DFT results

We ran r2SCAN+rVV10 on wurtzite Al0.67Sc0.33N with B on 16.7% of the cation sites ((0001) film at -2% biaxial strain, one quasi-random Al24Sc16B8N48 cell) (remark: not checked against measurements) and found that its longitudinal acoustic velocity along c (open circuit) is 8.86 km/s.